DFT results

Compound & System & Method & Remark & Average number of hydrogen bonds donated to outer-sphere water molecules & ⟨n$_{HB}$⟩ accepted from outer-shell waters \\
\hline
C$_{6}$H$_{7}$O$_{7}$⁻ in aqueous solution & singlet, protonated at alcohol O and carboxyl O ×2; ligand, in any protonation state: citrate & B3LYP-D4/C-PCM with 12 explicit outer waters & - & 2 & 7.3 \\
aqueous S²⁻ & singlet; ligand, in any protonation state: sulfide & B3LYP-D4/C-PCM with 12 explicit outer waters & - & 0.0 & 6 \\
C$_{5}$H$_{10}$NO$_{2}$S⁻ in aqueous solution & singlet; ligand, in any protonation state: L-methioninate & B3LYP-D4/C-PCM with 12 explicit outer waters & - & 0.0 & 6.7 \\
C$_{4}$H$_{5}$NO$_{4}$(2−) (solvent: water) & singlet; ligand, in any protonation state: iminodiacetate & B3LYP-D4/C-PCM with 12 explicit outer waters & a structure keeps a stray imaginary mode & 0.0 & 9.7 \\
C$_{9}$H$_{7}$NO in aqueous solution & singlet, protonated at phenolic O; ligand, in any protonation state: 8-hydroxyquinolinate & B3LYP-D4/C-PCM with 12 explicit outer waters & - & 1 & 3.3 \\
HI in aqueous solution & singlet & B3LYP-D4/C-PCM with 12 explicit outer waters & a species often fell apart among outer waters & 0.0 & 0.0 \\
C$_{6}$H$_{9}$NO$_{6}$ in aqueous solution & singlet, protonated at amine N and carboxyl O ×2; ligand, in any protonation state: nitrilotriacetate & B3LYP-D4/C-PCM with 12 explicit outer waters & a structure keeps a stray imaginary mode & 2 & 4 \\
aqueous CH3O3S⁻ & singlet; ligand, in any protonation state: methanesulfonate & B3LYP-D4/C-PCM with 12 explicit outer waters & - & 0.0 & 5.7 \\
C$_{3}$H$_{3}$NS in aqueous solution & singlet; ligand, in any protonation state: thiazole & B3LYP-D4/C-PCM with 12 explicit outer waters & - & 0.0 & 1.3 \\
NCS⁻ in aqueous solution & singlet; ligand, in any protonation state: thiocyanate & B3LYP-D4/C-PCM with 12 explicit outer waters & - & 0.0 & 4.7 \\